crystal; space group; functional; net magnetic moment μ [μB/atom]
Ca3HfMn2O9; P-3m1; PBEsol+U; 0.00